First-principles data

Crystal & Case & Theory & Remark & Result \\
\hline
interstitial O in a stack of amorphous HfO2 and amorphous SiO2 between TiN(001) electrodes with 1.7 more O per nm² & 10.9 Å from the electrode's outer plane at interface 2 (with the amorphous SiO2) and 0.1 Å from the boundary between the oxides, in the amorphous HfO2, 8.6×10¹³ per cm² & hybrid DFT (HSE06) & one site in one model; the defect moves or rebonds away from this site; includes a wider rearrangement of the stack; a lone defect's would differ; only one void was searched; not checked against measurements & formation energy at the electrode's Fermi level (against O2 molecules) -3.90 eV \\
interstitial fluorine in an m-HfO$_{2}$(010) stack contacted on both sides by TiN(001) electrodes, with an O excess of 7.5 nm⁻² & at a distance of 10.8 Å from the surface atomic plane of the electrode at interface 2, within monoclinic HfO$_{2}$, areal concentration 9.4×10¹³ cm⁻² & LAK & one site in one model; only one void was searched; not checked against measurements & formation energy at the electrode's Fermi level (against F2 molecules) -2.08 eV \\